DFT results

Task: estimate the r²SCAN result for Ti2Co3Sn2 (R3m).
Answer: modulus of elasticity in shear 73 GPa and Young's modulus E 188 GPa

Task: estimate the r2SCAN+rVV10 result for RbCO2N5 (Cc).
Answer: modulus of elasticity in shear 9 GPa and Young's modulus E 24 GPa